First-principles data

orthorhombic Mo1 Se4 W1 (space group Pmmn), atomically thin sheet, layer count 1 by PBE+D3(BJ) => ionization energy 5.2 eV
trigonal Hf1 S1 Se1 (space group P3m1), atomically thin sheet, 3-layer by DFT-LDA => ionization energy 5.9 eV
beta-AgMgSb, (100) surface, film 4.5 angstroms in thickness by DFT (PBE) => ionization energy 3.5 eV
TlAs (space group F-43m), (110) surface, 6.7 Å film by DFT (PBEsol) => ionization energy 4.7 eV
monoclinic Ga2 Se1 Te1 (space group Cm), atomically thin sheet, 2-layer by PBE+D3(BJ) (remark: doubtful) => ionization energy 5.3 eV
2H β-gallium selenide, atomically thin sheet, layer count 1 by rev-vdW-DF2 => ionization energy 6.0 eV; vs measured: GaSe (phase not stated): ionisation energy 5.4 eV
ZrNI (space group R-3m), sheet, 1 layer by optB88-vdW => ionization energy 5.5 eV
rhombohedral In2 S1 Se1 (space group R3m), atomically thin sheet, layer count 1 by r²SCAN+D3(BJ) (remark: doubtful) => ionization energy 6.6 eV
rhombohedral Cd2 Se1 Te1 (space group R3m), (11-20) surface, film 4.5 angstroms in thickness by HSE06@PBE => ionization energy 6.0 eV
MgZn4SSe4 (space group R3m), (11-20) surface, 4.0 Å film by DFT (PBE) => ionization energy 5.9 eV
Ga2SeS (space group C2/m), sheet, 2 layers by DFT-LDA => ionization energy 5.8 eV
trigonal Ge1 Sn1 (space group P3m1), (11-20) surface, 6.5 Å film with H-terminated surfaces by DFT (PBE) => ionization energy 4.6 eV